Calculated properties

1. tetragonal SrPdZnAl2 (space group I4mm, #107): HSE06 hybrid DFT volume 20.8 Å³ per atom